{"formula": "rutile VO2", "xc": "PBEsol", "magnetic moment [μB/atom]": 0.33}
{"formula": "InNaI4", "sg": "P3m1", "xc": "r2SCAN+D3(BJ)", "density of states within about 0.4 eV of the Fermi level [states/eV per atom]": 0.624}
{"formula": "Ca4AsPO", "sg": "I4mm", "case": "1 + 1 superlattice", "xc": "PBEsol", "hole mass (harmonic mean over directions) [m_e]": 0.369}
{"formula": "Fe2CoNi", "sg": "P4/mmm", "xc": "PBEsol", "remark": "doubtful: it includes the strain energy of another functional's geometry", "formation energy [eV/atom]": 0.02}